First-principles data

(-111)-oriented Sn8Ge15RuO48 surface [P1, triclinic]
functional: r2SCAN meta-GGA
surface formation energy: 1.0 J m-2

GaYN2 [Pna21, orthorhombic]
functional: HSE06 hybrid DFT
average volume per atom: 14 Å^3/atom

Pb2Ta2O7 (lead pyrotantalate) [Cmc21, orthorhombic]
functional: HSE06 hybrid DFT
net magnetization: 0.0 μ_B/atom

Ta2Zn3O8 [C2/c, monoclinic]
functional: the study of doping limits (r2SCAN, against HSE06's band edges)
upper limit of the Fermi level under n-type doping, measured down from the CBM: 0.98 eV
VBM-referenced Fermi energy at the hole-doping limit: 1.67 eV

(116)-oriented Co2PrGe2 surface [I4/mmm, tetragonal], no spin
functional: r2SCAN meta-GGA
E_vac − EF: 3.8 eV

(110)-oriented Zn2AcCa surface [Fm-3m, cubic]
functional: r2SCAN meta-GGA
surface formation energy: 0.8 J m-2

(100)-oriented Ga5Pd13 surface [C2/m, monoclinic]
functional: r2SCAN meta-GGA
E_vac − EF: 4.7 eV

VCu23O24 [P-1, triclinic]
functional: r2SCAN+U
maximum magnetic moment on an individual atom: 1.73 μ_B
saturation magnetisation μ_0M_s: 0.04 T
E(lowest non-FM order) − E(FM): -27 meV per magnetic atom

Zn2AlO2N [Cmc21]
functional: r2SCAN meta-GGA
calculated energy gap: 2.1 eV

CrIrO4 [I41md]
functional: r2SCAN meta-GGA
modulus of rigidity: 109 GPa
elastic modulus (E): 286 GPa

Cu2WO4 [P-1]
functional: the study of doping limits (r2SCAN, against HSE06's band edges)
upper limit of the Fermi level under n-type doping, measured down from the CBM: 1.07 eV
VBM-referenced Fermi energy at the hole-doping limit: 0.05 eV
lower of the n-type and p-type doping limits: 0.05 eV

Ca2LaAgF8 [I4/mmm], O on F's site
functional: the study of a defect (r2SCAN, along one configuration coordinate)
FWHM of the defect emission band at 300 K: 0.77 eV
defect electron-phonon coupling strength (Huang-Rhys S): 33.9

Cd8Ag4Y [I4/mmm, tetragonal]
functional: r2SCAN+rVV10
bulk modulus B: 82 GPa

PtMg2Ca [Cmcm, orthorhombic]
functional: r2SCAN meta-GGA
net magnetization: 0.0 μ_B/atom

ordered Sn0.5Ge0.5Te [Pm, monoclinic]
functional: r2SCANh
calculated energy gap: 0.5 eV

Cu2MgGeTe4 [I-42m]
functional: r2SCAN meta-GGA
modulus of rigidity: 22 GPa
elastic modulus (E): 57 GPa